DFT results

Nb4Co4SnPb3 (space group P-43m) was studied in rSCAN (remark: doubtful: it includes the strain energy of another functional's geometry), where its ΔE_mix vs. F-43m NbCoSn and F-43m NbCoPb equals 0.708 meV atom⁻¹.